crystal  space group  method  result
Hf2PtZn  P4/mmm  r²SCAN  states at the Fermi level 0.66 per eV per atom
KAgZrSe3  Cmcm  r2SCAN+rVV10 shifted to the HSE06 gap  refractive index at long wavelengths 2.92; electronic permittivity 8.50; refractive index at 589 nm 3.40; birefringence at long wavelengths 0.499; birefringence at 589 nm 0.925; onset of direct absorption at 1 per μm 1.16 eV
Sm2AlGe6  C2/m  r²SCAN  electrons per atom (filled shells, Ge 4p) 2.7; band centre from the Fermi level (filled shells, Ge 4p) -3.60 eV
TmCuPb  P63mc  r²SCAN  permittivity at 633 nm (ε1) 15; permittivity at 633 nm (ε2) 36
C21H14ClNO  P-1  r2SCAN+rVV10  distance to the next valence band 0.01 eV
Dy3Ir3Ga8  Immm  r²SCAN  absorption of a small sphere in water (400 to 700 nm) 12 μm²/μm³; absorption of a small sphere in water (700 to 1350 nm) 5.6 μm²/μm³
Ni2RhZnC  P4/mmm  r²SCAN  reflectance (450 nm) 52 %; reflectance (550 nm) 48 %; reflectance (633 nm) 50 %; reflectance (650 nm) 50 %
HfCo12B6  R-3m  r²SCAN  magnetisation 0.60 T; spin polarisation at Fermi level -29 %
SmTbY2N4  P2/m  r2SCAN shifted to the HSE06 gap  refractive index at long wavelengths 3.09; electronic permittivity 9.58; refractive index at 589 nm 2.89; birefringence at long wavelengths 0.005; birefringence at 589 nm 0.008; onset of direct absorption at 1 per μm 1.16 eV
VNiSb2  Pnma  r²SCAN  mean Bader charge (V) 0.94 e; mean Bader charge (Ni) -0.31 e; mean Bader charge (Sb) -0.31 e
MoAl6  Cmcm  r²SCAN  interband ε2 (0.5 eV) 37; interband ε2 (0.75 eV) 35; interband ε2 (1 eV) 27; interband ε2 (1.25 eV) 20; interband ε2 (1.5 eV) 17; interband ε2 (2 eV) 26
CsMnRu2O8  P-1  r²SCAN  nearest neighbours (Ru–O) 1.73 Å; nearest neighbours (Mn–O) 1.89 Å; nearest neighbours (Cs–O) 3.10 Å
Au2ZnAl  Cm  r²SCAN  states at Fermi level with spin-orbit coupling 0.21 per eV per atom
BaMgRu2Ge2  P4mm  r²SCAN  shear modulus 33.2 GPa; Young's modulus 83.6 GPa; Poisson ratio 0.26; density 6.40 g/cm³; hydrostatic bulk modulus 50.1 GPa; universal anisotropy index 2.0
YCo2Al3  Imma  r²SCAN  electrons per atom (filled shells, Y 4d) 2.1; band centre from the Fermi level (filled shells, Y 4d) -2.36 eV; electrons per atom (filled shells, Co 3d) 7.9; band centre from the Fermi level (filled shells, Co 3d) -2.13 eV; electrons per atom (filled shells, Al 3p) 2.4; band centre from the Fermi level (filled shells, Al 3p) -3.48 eV
Li2TaVS4  P-6m2  r²SCAN  states at the Fermi level per eV per atom of its element (Ta 5d) 0.15; states at the Fermi level per eV per atom of its element (V 3d) 0.38; states at the Fermi level per eV per atom of its element (S 3p) 0.033
CuAlSi  F-43m  r²SCAN  formation energy -0.1 eV per atom
Cs2CaVCl6  Fm-3m  HSE  calculated band gap 4.3 eV
K2SO3  P-3m1  r²SCAN  elastic constant (C11) 62.2 GPa; elastic constant (C12) 25.9 GPa; elastic constant (C13) 22.9 GPa; elastic constant (C33) 41.2 GPa; elastic constant (C44) 8.1 GPa; elastic constant (C14) 4.1 GPa
CuSO4·5H2O  P-1  HSE  sizes of the largest moments within atomic spheres (Cu) 0.81 μB
Y2PdPt9  P4/mmm  r²SCAN  resistivity times mean free path along worst axis 22.6 ×10⁻¹⁶ Ω m²
MgMnHfSe4  Imma  HSE  calculated band gap 1.0 eV
LaCu3Si  Cmcm  r²SCAN  field gradient Vzz (La) -3.02 ×10²¹ V/m²; field gradient's asymmetry (La) 0.71; quadrupole coupling size (La) 15.1 MHz; highest NQR line (La) 3.06 MHz; field gradient Vzz (Si) -1.95 ×10²¹ V/m²; field gradient's asymmetry (Si) 0.56
WRhZn  P4/nmm  r²SCAN  mean Bader charge (W) 0.43 e; mean Bader charge (Rh) -0.64 e; mean Bader charge (Zn) 0.21 e